{"formula": "PtIrZr₄", "sg": "P4/mcc, tetragonal", "xc": "r2SCAN+SOC", "density of states within about 0.4 eV of the Fermi level [states/eV per atom]": 1.109}
{"formula": "AlB2-type TaB2", "sg": "P6/mmm", "case": "Te substituting for B, 1 in 16", "xc": "SG4", "substitution energy [eV]": 10.57}
{"formula": "MnNi2Ga3", "sg": "P4/mmm", "case": "(110) surface, 5.8 Å film", "xc": "PBEsol+DMFT", "largest lasting moment of a d shell in the paramagnet [μB]": 3.650, "largest instantaneous moment of a d shell [μB]": 3.770}
{"formula": "ordered AlP₀.₂₅As₀.₇₅", "sg": "P3m1, trigonal", "case": "Se_As defect (site 2 of 3), sublattice concentration 1/12", "xc": "vdW-DF3-opt1", "calculated widest gap near the Fermi level [eV]": 1.420, "calculated gap between filled and empty levels [eV]": 0.000}
{"formula": "Al₂GaCuIr₂Ti₃", "sg": "Amm2, orthorhombic", "case": "(010) face, 12.4 Å thick", "xc": "hybrid DFT (HSE06)", "remark": "doubtful: it includes the strain energy of another functional's geometry", "surface energy [J/m2]": 2.58}
{"formula": "Ni₂SbTe₃", "sg": "P3̄m1, trigonal", "case": "Mn_Ni defect (next to 6 Te), sublattice concentration 1/12", "xc": "DFT-PBEsol", "density of states within about 0.4 eV of the Fermi level [states/eV per atom]": 0.526, "spin polarisation near the Fermi level [%]": -5.46, "net spin moment of the cell [μB]": 2.798, "largest spin moment on one atom [μB]": 2.992}
{"formula": "ordered In₀.₅Ga₀.₅O", "sg": "R3̄m, rhombohedral", "case": "(112̄0) face, 6.0 Å thick", "xc": "HISS", "remark": "doubtful: it includes the strain energy of another functional's geometry", "surface energy [J/m2]": 1.26}
{"formula": "Hf₃S₂SeTe₃", "sg": "P31m, trigonal", "case": "nanosheet, 2L", "xc": "r2SCAN+rVV10", "electron affinity [eV]": 4.73}
{"formula": "ordered Ba₀.₅Sr₀.₅", "sg": "P3̄m1, trigonal", "case": "(101̄0) face, 11.0 Å thick", "xc": "PET-OMAD-S (machine-learned potential)", "surface energy [J/m2]": 0.26}
{"formula": "InSbSSe₂", "case": "neutral V_Se defect (next to 3 Sb) in a sheet, 35-site supercell", "xc": "DFT (r2SCAN)", "remark": "doubtful", "ionization potential [eV]": 5.36}
{"formula": "hafnium germanate", "sg": "I4₁/amd, tetragonal", "case": "(100) face, 10.0 Å thick", "xc": "DFT (r2SCAN)", "surface energy [J/m2]": 1.03}
{"formula": "Ge2O3", "sg": "R-3", "case": "sheet, 2 layers", "xc": "DFT (r2SCAN)", "electron affinity [eV]": 2.38}
{"formula": "Hf2ZnC", "sg": "R-3m", "case": "neutral Zn vacancy, 28-atom cell", "xc": "DFT (r2SCAN)", "density of states within about 0.4 eV of the Fermi level [states/eV per atom]": 0.387}
{"formula": "SnTaS₃Se", "sg": "P3m1, trigonal", "case": "neutral V_Se defect, 24-site supercell", "xc": "r2SCAN+D3(BJ)", "density of states within about 0.4 eV of the Fermi level [states/eV per atom]": 0.225}
{"formula": "Au₂Yb", "sg": "I4/mmm, tetragonal", "case": "(110) face, 10.3 Å thick", "xc": "r2SCAN+D4", "work function [eV]": 3.42}
{"formula": "AgLa₃Mg₂", "sg": "P4/mmm, tetragonal", "case": "(110) face, 11.0 Å thick", "xc": "hybrid DFT (HSE06)", "remark": "doubtful: it includes the strain energy of another functional's geometry", "surface energy [J/m2]": 0.85}
{"formula": "Mo₂WNbSe₈", "sg": "Imm2, orthorhombic", "case": "neutral W_Se defect (site 2 of 4), 24-site supercell", "xc": "r2SCAN+rVV10", "density of states within about 0.4 eV of the Fermi level [states/eV per atom]": 0.416}
{"formula": "Fe₂VSc", "sg": "P4/mmm, tetragonal", "xc": "PET-OMat-S (machine-learned potential)", "elastic constant C44 [GPa]": 59.76, "Poisson's ratio (Hill average)": 0.294, "longitudinal speed of sound in a polycrystal [km/s]": 6.242, "transverse speed of sound in a polycrystal [km/s]": 3.371, "elastic Debye temperature [K]": 472.6}
{"formula": "TiTl₂LiCl₆", "sg": "P3̄m1, trigonal", "xc": "DFT (r2SCAN)", "largest spin moment on one atom [μB]": 0.852}
{"formula": "Mo₄WS₄Se₆", "sg": "Cm, monoclinic", "xc": "rVV10", "volume [Å³/atom]": 20.3}
{"formula": "CdCl2", "case": "neutral Cl vacancy in a sheet, 36-atom cell", "xc": "WC", "remark": "doubtful", "electron affinity [eV]": 5.05}
{"formula": "TlLu₂F₇", "sg": "Cmmm, orthorhombic", "case": "(100) face, 6.9 Å thick", "xc": "hybrid DFT (HSE06)", "electron affinity [eV]": 2.14}
{"formula": "SnRhZrLi", "sg": "F4̄3m, cubic", "case": "neutral V_Sn defect, 32-atom supercell, referenced to the pure elements", "xc": "SOGGA11", "remark": "doubtful: it includes the strain energy of another functional's geometry", "formation energy [eV]": 4.76}
{"formula": "perovskite SrHfS3", "sg": "Pnma", "case": "(100) surface, 14.1 Å film", "xc": "DFT-PBEsol", "ionization potential [eV]": 6.09}
{"formula": "GaCrV₆", "sg": "Pm3̄, cubic", "case": "In_Ga defect, sublattice concentration 1/4", "xc": "DFT (r2SCAN)", "substitution energy [eV]": 1.57}
{"formula": "GaCuSiSe₄", "sg": "I4̄, tetragonal", "case": "Zn_Ga defect, sublattice concentration 1/5", "xc": "mBEEF", "calculated widest gap near the Fermi level [eV]": 2.047, "calculated gap between filled and empty levels [eV]": 0.000}
{"formula": "2H delafossite silver aluminate", "case": "Ru_Ag defect, sublattice concentration 1/8", "xc": "SCAN+rVV10", "net spin moment of the cell [μB]": 2.937, "largest spin moment on one atom [μB]": 2.263}
{"formula": "AlKSeS", "sg": "C2, monoclinic", "xc": "hybrid DFT (HSE06)", "mean distance from S to its 2 nearest neighbours [Å]": 2.253, "mean distance from Se to its 2 nearest neighbours [Å]": 2.392}
{"formula": "Cs2Tl3Cl5", "sg": "C2/m", "case": "(010) surface, 9.1 Å film", "xc": "DFT (r2SCAN)", "ionization potential [eV]": 5.20}
{"formula": "Nb2Mo3Se10", "sg": "Cm", "xc": "rev-vdW-DF2", "density of states within about 0.4 eV of the Fermi level [states/eV per atom]": 0.317}
{"formula": "sodium thioarsenate", "sg": "Pmn2₁, orthorhombic", "xc": "DFT-PBEsol", "calculated band gap [eV]": 2.20}
{"formula": "Cu2ZnSiSSe3", "sg": "Cm", "case": "(010) surface, 11.5 Å film", "xc": "hybrid DFT (HSE06)", "ionization potential [eV]": 6.05}